{"formula": "reduced-density amorphous InGaZnO4 (ρ = 4.75 g cm⁻³)", "case": "O atom (bonded to 1 In, 1 Ga and 2 Zn at 1.89 to 2.29 Å), pristine structure from quench run 7", "xc": "HSE06 on r²SCAN geometries", "remark": "such values missed their lab check; a learned potential made the glass; the sign means little, as η is near 1", "¹⁷O QCC (C_Q) [MHz]": 1.77}